First-principles data

compound & symmetry & case & theory & result \\
\hline
Co₃Al₂NiPt₄ & Amm2, #38 & - & GGA-PBEsol & volume 13 Å³ per atom \\
Zr2Pt4S6AsSe5 & Cm & close pair & r²SCAN & density of states within about 0.4 eV of the Fermi level 0.173 states/eV per atom \\
LaPt & Fm-3m & - & OFR2 & density of states within about 0.2 eV of the Fermi level 0.539 states/eV per atom; mean Fermi velocity 6.795 10⁵ m/s \\
Cs₂PoCl₂Br₄(101) & I4/mmm, #139 & film 6.3 angstroms in thickness & GGA-PBEsol & electron affinity 3.6 eV \\